Calculations on TiGeSi (Fdd2) with LDA yield an atomic volume of 14 A^3/atom.